r²SCAN+rVV10 with HSE06 band edges run on HfSe2 on Mo0.5W0.5Se2 (remark: this method failed a lab check: barrier for holes) finished: valence-band edge of Mo₀.₅W₀.₅Se₂ above that of HfSe₂ = 0.409 eV
r²SCAN+rVV10 with HSE06 band edges run on vertical MoSeTe/WSeTe heterostructure of monolayers (remark: this method failed a lab check: barrier for holes) finished: valence-band edge of WSeTe above that of MoSeTe = 0.295 eV
r²SCAN+rVV10 with HSE06 band edges run on MgPSe3 on MgAl2S4 (remark: this method failed a lab check: barrier for holes) finished: valence-band edge of MgAl₂S₄ above that of MgPSe₃ = 0.634 eV
r²SCAN+rVV10 with HSE06 band edges run on vertical PtSeS/Mo₀.₇₅W₀.₂₅Te₂ heterostructure of monolayers (remark: this method failed a lab check: barrier for holes) finished: valence-band edge of Mo₀.₇₅W₀.₂₅Te₂ above that of PtSeS = 1.57 eV
r²SCAN+rVV10 with HSE06 band edges run on vertical MoTeSe/InSe heterostructure of monolayers (remark: this method failed a lab check: barrier for holes) finished: valence-band edge of InSe above that of MoTeSe = -0.670 eV
r²SCAN+rVV10 with HSE06 band edges run on vertical InSe/MoO₃ heterostructure of monolayers (remark: unreliable, as it has next to no gap; this method failed a lab check: barrier for holes) finished: valence-band edge of MoO₃ above that of InSe = -2.33 eV
r²SCAN+rVV10 with HSE06 band edges run on PtTeSe on PtSeTe (remark: this method failed a lab check: barrier for holes) finished: valence-band edge of PtSeTe above that of PtTeSe = 0.555 eV
r²SCAN+rVV10 with HSE06 band edges run on Bi2Te3 on WS2 (remark: this method failed a lab check: barrier for holes) finished: valence-band edge of WS₂ above that of Bi₂Te₃ = -0.209 eV
r²SCAN+rVV10 with HSE06 band edges run on vertical Bi₂Te₂Se/WSe₂ heterostructure of monolayers (remark: this method failed a lab check: barrier for holes) finished: valence-band edge of WSe₂ above that of Bi₂Te₂Se = 0.331 eV
r²SCAN+rVV10 with HSE06 band edges run on vertical HfNI/BiClTe heterostructure of monolayers (remark: this method failed a lab check: barrier for holes) finished: valence-band edge of BiClTe above that of HfNI = -0.720 eV
r²SCAN+rVV10 with HSE06 band edges run on vertical CH/ZrNI heterostructure of monolayers (remark: this method failed a lab check: barrier for holes) finished: valence-band edge of ZrNI above that of CH = 7.09e-05 eV
r²SCAN+rVV10 with HSE06 band edges run on vertical WS₂/MoSTe heterostructure of monolayers (remark: this method failed a lab check: barrier for holes) finished: valence-band edge of MoSTe above that of WS₂ = 1.04 eV